Calculated properties

Calculations on the (11-20) surface of FeCo2 [P-6m2] (3.7 Å film) with EAM (force field) yield a specific surface energy of 2.14 J/m². Calculations on a tetragonal LaRu2Si2(100) slab [I4/mmm] (6.3 Å thick layer) with r2SCAN meta-GGA (remark: doubtful: it includes the strain energy of another functional's geometry) yield a specific surface energy of 2.12 J/m². Calculations on an orthorhombic CdHg2Te3(010) slab [Imm2] (20.7 Å thick layer) with SevenNet-0 (machine-learned potential) yield a specific surface energy of 0.08 J/m². In the lab, Fe (bcc, Im-3m) shows a mean surface energy of 2.1 J/m². With RPBE, we obtain for a bcc Fe(111) slab (5.6 Å thick layer) (remark: doubtful: it includes the strain energy of another functional's geometry) a specific surface energy of 2.57 J/m². With SevenNet-0 (machine-learned potential), we obtain for an orthorhombic CoNiGeSi(110) slab [Pmm2] (6.7 Å thick layer) (remark: doubtful: the cell's symmetry or starting geometry may have kept it from a lower structure) a specific surface energy of 0.85 J/m². Calculations on a CuPt-type Ga2AsSb(11-20) slab (6.3 Å thick layer) with PET-OMat-S (machine-learned potential) yield a specific surface energy of 0.48 J/m². With MACE-MPA-0 (machine-learned potential), we obtain for the (100) surface of LiSc [P4/nmm] (6.4 Å film) a specific surface energy of 0.79 J/m². Calculations on a tetragonal Sc2GaN3(001) slab [I4/mmm] (19.7 Å thick layer) with DFT-LDA (remark: doubtful: it includes the strain energy of another functional's geometry) yield a specific surface energy of 1.24 J/m². Calculations on a monoclinic BiS2(001) slab [C2/m] (13.2 Å thick layer) with DFT (PBEsol) yield a specific surface energy of 0.21 J/m². Calculations on a trigonal CdHgZnTe3(11-20) slab [P3m1] (6.7 Å thick layer) with MACE-MPA-0 (machine-learned potential) yield a specific surface energy of 0.14 J/m². Experimentally, Si3N4 (phase not stated) has a mean surface energy of 1.8 J/m² (clean powder surface). Calculations on a beta-Si3N4(0001) slab (5.9 Å thick layer) with non-SCC DFTB (tight binding) yield a specific surface energy of 1.60 J/m². With WC, we obtain for the (11-20) surface of Lu [P63/mmc] (6.9 Å film) (remark: doubtful: it includes the strain energy of another functional's geometry) a specific surface energy of 1.39 J/m².